Crystal, Symmetry, Theory, Result
RbKPb2S3, "Cm, no. 8", r2SCAN meta-GGA, average ε∞ 5.659; mean long-wavelength refractive index 2.379
MgZn4Te5, I-4m2, HSE06 hybrid DFT, elastic stiffness coefficient c13 35.69 GPa; elastic stiffness coefficient c33 65.21 GPa; elastic stiffness coefficient c44 27.16 GPa; Poisson's ratio (Voigt–Reuss–Hill average) 0.297; polycrystalline P-wave velocity 3.784 km s⁻¹; polycrystalline transverse sound velocity 2.034 km s⁻¹